Simulation summary

formula & symmetry & case & observed & method & remark & result \\
\hline
MgSe$_2$ & I4/mcm, tetragonal & - & - & WC & - & density of electronic states g(E) within roughly 0.2 eV on either side of the Fermi level 0.112 states/eV per atom \\
MnZn$_3$Te$_4$ & P-42m, tetragonal & - & - & SCAN+rVV10 & - & magnetic moment per atom 0.0 μB/atom \\
Rb$_2$ZnGeSe$_4$ & I-42m, tetragonal & - & - & DFT-LDA & - & cell volume per atom 26 A^3/atom \\
Mo$_2$N (dimolybdenum nitride) & P6$_3$/mmc, hexagonal & - & - & HSEsol & without LO-TO splitting & highest phonon wavenumber at q = 0 (without LO–TO splitting) 617 1/cm \\
Ga$_5$AlPAs$_5$ & P3m1, trigonal & - & - & HSE06 hybrid DFT & - & electron effective mass 0.15 mₑ \\
Ta$_2$W$_2$Ti & C2/m, monoclinic & - & - & r2SCAN+SOC & - & enthalpy of formation 0.0 eV atom⁻¹ \\
SrSc2O4 & Ama2 & - & SrSc2O4 (Pnma): density = 4.59 g/cm³ & r2SCAN meta-GGA & - & calculated density 3.372 g cm⁻³; average nearest-neighbor distance 2.035 Å; lattice parameter a 8.751 Å; unit-cell parameter b 9.471 Å; c-axis length 5.740 Å; mean Sc-site bond distance (CN = 4) 1.975 Å \\
Ti$_4$ZrC$_4$ & I4/m, tetragonal & - & - & MACE-MPA-0 (machine-learned potential) & - & G$_{VRH}$ 142.4 GPa; Young's modulus E in the Hill approximation 349.9 GPa; elastic modulus C$_{11}$ 404.8 GPa; elastic modulus C$_{12}$ 110.7 GPa; elastic modulus C$_{13}$ 108.3 GPa; elastic modulus C$_{33}$ 476.3 GPa \\
Zr$_2$AgCd & P4/mmm, tetragonal & constrained to the Zr$_2$AgZn lattice & - & SOGGA & doubtful & density of electronic states g(E) within roughly 0.2 eV on either side of the Fermi level 1.021 states/eV per atom \\
HfNb$_2$Mo & Immm, orthorhombic & - & - & DFT (PBEsol) & - & cell volume per atom 18 A^3/atom \\
LaV2Si2C & P4/mmm & - & - & r2SCAN meta-GGA & - & cell volume per atom 15 A^3/atom \\
HfSnGe2O8 & I-4 & - & - & r2SCAN meta-GGA & - & enthalpy of formation -2.3 eV atom⁻¹ \\